1. CsPbBr2Cl in P4/mmm: DFT-r2SCAN electron effective mass 0.23 m_e
2. tetragonal Ge2SnTiO6 in P4mm, tetragonal: PBEsol+U electron effective mass 0.48 m_e
3. trigonal Bi2Cd2Se5 in P-3m1, trigonal: LDA (VWN) (remark: doubtful: the gap is so narrow that the bands may be inverted) electron effective mass 0.08 m_e
4. Y3Sc2InN6 in P2/m, +0.75% uniaxial strain along [100]: DFT-PBE electron effective mass 0.26 m_e
5. Pb2ZrTiO6 in Pmm2: PBEsol+U electron effective mass 0.31 m_e
6. trigonal TiO2 in P3_221, trigonal, (0001)-plane biaxial strain: +0.75%: DFT-PBEsol electron effective mass 1.15 m_e [lab value: unstrained TiO2 (anatase, I41/amd): electron mass 1 m_e (single crystal)]
7. hexagonal MoSeTe in P-6m2, hexagonal: optB88-vdW electron effective mass 0.71 m_e
8. trigonal Al2LuYO6 in P-3m1, trigonal: DFT-r2SCAN electron effective mass 0.40 m_e
9. SrAl2ZrO6 in R32: DFT-PBEsol (remark: doubtful) electron effective mass 1.96 m_e
10. ScBN2 in P3m1: DFT-PBE (remark: doubtful) electron effective mass 0.94 m_e
11. SnBa5O6, atomically thin sheet, same cell size and shape as Pb5SnO6: DFT-r2SCAN (remark: doubtful: the gap is so narrow that the bands may be inverted) electron effective mass 1.28 m_e
12. MoSTe, atomically thin sheet: DFT-PBEsol (remark: doubtful) electron effective mass 0.74 m_e
13. orthorhombic ordered Sn0.25Ge0.5Si0.25O2 in Immm, orthorhombic: DFT-PBE electron effective mass 0.25 m_e
14. orthorhombic ordered W0.75Mo0.25S1.5Se0.5 in Imm2, orthorhombic, +2% biaxial strain parallel to (010), zero out-of-plane strain: DFT (LDA) electron effective mass 0.51 m_e
15. Al6Sb5As in Pm: DFT-PBEsol electron effective mass 0.13 m_e
16. monoclinic HfGe2Si3N8 in Pm, monoclinic, (100)-plane biaxial strain: +1.6%: DFT-PBEsol electron effective mass 0.41 m_e